Calculated properties

KLiTe [P4/nmm] by r2SCAN => mean electron mass 0.27 electron masses
TlCuHfS$_{3}$ [Cmcm, no. 63], Zr-on-Hf substitution (Zr$_\text{Hf}$), on 1 of 6 sublattice sites by BEEF-vdW (remark: doubtful: it includes the strain energy of another functional's geometry) => substitution energy 0.0 eV
CsNa2TaS4 [I-42m] by PBEsol => mean electron mass 1.02 electron masses
BaY2Ag3, (110) film, about 8 Å thick (on the ordered crystal's own axes), with Eu for the outermost Ba by PBEsol => net moment 0.8 μB per atom
Sc$_{2}$InN$_{3}$(100) surface [P4/nmm, no. 129], 6.4 Å thin film by MS-B86bl => ionization potential 3.3 eV
La2IrAgZn [P-1] by rev-vdW-DF2 => density of states within about 0.4 eV of the Fermi level 0.672 states/eV per atom
perovskite scandium chromite(001) surface, 10.0 Å thin film by HSE06 (remark: not the ground state) => surface energy 1.8 J/m²
KTbS2 [R-3m], (11-20) surface, 8.0 Å film by HSE06 => electron affinity 1.9 eV
ordered Sn$_{0.25}$Si$_{0.75}$O$_{2}$ [P3, no. 143] by HSE06 => energy of formation -2.6 eV per atom
Sr$_{2}$IrPt$_{3}$Al$_{4}$ [P$\bar{4}$m2, no. 115], neutral Pt vacancy defect (Vac$_\text{Pt}$) (4-fold site), 30-atom supercell, referenced to the pure elements by r2SCAN => defect formation energy 2.5 eV
Rh$_{2}$CoAl$_{3}$ [P4/mmm, no. 123] by PBEsol => elastic constant C13 135.6 GPa, elastic constant C33 351.3 GPa, elastic constant C44 127.7 GPa, largest spin moment on one atom 0.294 μB, Poisson's ratio (Hill average) 0.263, longitudinal speed of sound in a polycrystal 6.852 km/s
Ba$_{3}$SrTaNbO$_{9}$ [P3m1, no. 156] by PBEsol (remark: doubtful: the result may have an error that comes from the set-up or the analysis) => mean electron mass 0.75 electron masses